{"compound": "tetragonal Hf4Ta4TeSe3", "space_group": "#107", "method": "r2SCAN-L", "remark": "doubtful: it includes the strain energy of another functional's geometry", "ΔE_mix vs. P4/nmm HfTaSe and P4/nmm HfTaTe [meV atom⁻¹]": 0.367}